DFT results

## the reaction Ru(dmbd)* → Ru* + dmbd* on Ru(10-15), dmbd: 2,3-dimethylbutadiene
RPBE//rev-vdW-DF2 results
remark: this method puts whole depositions too far uphill
reaction energy (each species adsorbed separately): -0.29 eV